Calculated properties

orthorhombic CaTiO3 (Pnma), Mn atom occupying a Ti lattice site; r²SCAN, against HSE06's band edges; defect's donor level, below the conduction-band bottom 3.21 eV; defect's acceptor level, above the valence-band top 3.10 eV; defect's deepest level, from the nearer band edge 0.82 eV